Calculated properties

A F atom occupying an O lattice site (site 2 of 3) in CsTaP₂O₈ [#12] (1/24 substitution) was studied in r2SCAN, where its lattice parameter along the a axis equals 8.817 Å, its unit-cell parameter b equals 5.307 Å, its c equals 8.738 Å, its average distance from the dopant site to its nearest neighbor equals 1.566 Å and its atomic volume change ΔΩ/Ω0 equals 0.456 %.